Within PBEsol+D3, the (11-20) facet of trigonal MgCd2S2Se (space group P3m1) (8.4 Å thick layer) is found to have a CBM depth below vacuum of 3.97 eV. A sheet of MgPbO2 (space group P4mm) (2 layers) was studied in LDA (remark: doubtful), where its CBM depth below vacuum equals 2.97 eV. The (11-20) surface of wurtzite BP (space group P63mc) (7.9 Å film) was studied in LDA, where its CBM depth below vacuum equals 4.84 eV. The (11-20) surface of wurtzite CdS (space group P63mc) (8.4 Å film) was studied in r2SCAN, where its CBM depth below vacuum equals 4.09 eV. Measurements on CdS (P63mc) find an electron affinity of 4.5 eV (approximate value). Within PBEsol, the (100) facet of tetragonal Hg2MgS2Se (space group I-4m2) (8.4 Å thick layer) is found to have a CBM depth below vacuum of 4.59 eV. Within PBE, Sn_Sb in a sheet of Sb2Se3 (1-in-14 replacement) is found to have a CBM depth below vacuum of 5.19 eV. Within PBE+D3(BJ), the (11-20) facet of wurtzite GaSb (6.5 Å thick layer) is found to have a CBM depth below vacuum of 4.24 eV. Measurements on GaSb (F-43m) find an electron affinity of 4.06 eV (approximate value). The (110) surface of CsBrF (space group I4/mmm) (9.1 Å film) was studied in HSE06@PBE, where its CBM depth below vacuum equals 2.70 eV. The (001) facet of orthorhombic KNaTe (space group Pnma) (4.7 Å thick layer) was studied in PBEsol, where its CBM depth below vacuum equals 1.29 eV. The (110) facet of tetragonal Li2ClF (space group P4/mmm) (4.8 Å thick layer) was studied in PBE (remark: doubtful: the cells may differ in a second way, such as a distortion that only some of them made, so their differences needn't come from the stated change), where its CBM depth below vacuum equals 1.37 eV. Within PBEsol+D3, the (110) facet of chalcopyrite ZnSnP2 (4.0 Å thick layer) is found to have a CBM depth below vacuum of 4.29 eV. In experiments on ZnSnP2 (chalcopyrite, I-42d), the electron affinity is 4.25 eV. The (010) facet of monoclinic Ga3AlPAs3 (space group Cm) (7.9 Å thick layer) was studied in PBEsol, where its CBM depth below vacuum equals 4.17 eV. The (010) facet of monoclinic Ba2LaSbO6 (space group C2/m) (12.1 Å thick layer) was studied in PBE+D3(BJ), where its CBM depth below vacuum equals 2.29 eV. Within PBE, a (110) film of InSb (about 9 Å thick) is found to have a CBM depth below vacuum of 3.86 eV. Within PBEsol, the (010) facet of orthorhombic GeSiO4 (space group Cmmm) (6.2 Å thick layer) is found to have a CBM depth below vacuum of 5.86 eV. Within r2SCAN, the (0001) facet of hexagonal-diamond Ge (H-passivated thin film, t = 13.2 Å) is found to have a CBM depth below vacuum of 3.94 eV. The (010) facet of orthorhombic Ta2O5 (space group Pmmn) (19.7 Å thick layer) was studied in optB86b-vdW, where its CBM depth below vacuum equals 4.77 eV. In the lab, Ta2O5 (phase not stated) shows an electron affinity of 3.3 eV. Within optB86b-vdW, the (11-20) facet of rhombohedral InGaMgO4 (space group R3m) (8.3 Å thick layer) is found to have a CBM depth below vacuum of 4.17 eV. Within PBEsol, the (11-20) facet of trigonal HgZnSe2 (space group P3m1) (4.1 Å thick layer) is found to have a CBM depth below vacuum of 3.82 eV. Within WC, the (11-20) facet of rhombohedral Zn2SSe (space group R3m) (4.0 Å thick layer) is found to have a CBM depth below vacuum of 3.21 eV. Within HSE06@PBE, a free-standing 2D crystal of 2H-WTe2 (number of layers: 3) is found to have a CBM depth below vacuum of 3.36 eV. Within vdW-DF-cx, the (11-20) facet of rhombohedral PbSnSSe (space group R3m) (8.4 Å thick layer) is found to have a CBM depth below vacuum of 3.66 eV. A free-standing 2D crystal of trigonal SbI3 (1 layer thick) was studied in HSE06@PBE, where its CBM depth below vacuum equals 3.68 eV. The (100) facet of monoclinic Pb4S3Te (space group C2/m) (21.3 Å thick layer) was studied in PBE, where its CBM depth below vacuum equals 4.39 eV. Within WC, the (100) surface of HfO2 (space group P42/nmc) (14.4 Å film) is found to have a CBM depth below vacuum of 2.01 eV. As measured, HfO2 (phase not stated) has an electron affinity of 2.7 eV. Within PBE+D3(BJ), a free-standing 2D crystal of rhombohedral PbCdTe2 (space group R3m) (1 layer thick) (remark: doubtful) is found to have a CBM depth below vacuum of 4.33 eV. Within PBE+D3, the (11-20) surface of CdHgSeTe (space group R3m) (4.5 Å film) is found to have a CBM depth below vacuum of 3.59 eV. A free-standing 2D crystal of monoclinic MgCdCl4 (space group C2/m) (number of layers: 2) was studied in LDA (remark: doubtful: the cell isn't fully relaxed), where its CBM depth below vacuum equals 4.23 eV. Within PBEsol, the (11-20) facet of rhombohedral InBNSb (space group R3m) (3.6 Å thick layer) is found to have a CBM depth below vacuum of 3.48 eV. The (11-20) facet of hexagonal LiCl (space group P6_3mc) (11.8 Å thick layer) was studied in PBE+D3(BJ), where its CBM depth below vacuum equals 1.73 eV. The (11-20) facet of rhombohedral LiVOS (space group R3m) (4.4 Å thick layer) was studied in PBEsol (remark: doubtful: the cells may differ in a second way, such as a distortion that only some of them made, so their differences needn't come from the stated change), where its CBM depth below vacuum equals 3.32 eV. The (11-20) facet of rhombohedral InAlAsSb (space group R3m) (3.9 Å thick layer) was studied in LDA, where its CBM depth below vacuum equals 4.06 eV.